Ti2MoWGe4Si4 (C222); BLYP (remark: doubtful: it includes the strain energy of another functional's geometry); TiWGe2Si2–TiMoGe2Si2 mixing energy (F222 endmembers as reference) 0.103 meV/atom